DFT results

Calculations on tantalum on the aluminum site in w-AlN (charge -1, spin 3/2, about Cs symmetry, nucleus: Al with 4 N at 1.85 to 1.91 Å, 3.34 Å from the atom with the most spin) with HSE06 (remark: sensitive to the k-mesh; the isotropic part lacks core polarization) yield an isotropic ²⁷Al hyperfine coupling a of 11.1 MHz and an axial ²⁷Al hyperfine coupling b (A∥ = a + 2b) of 0.66 MHz.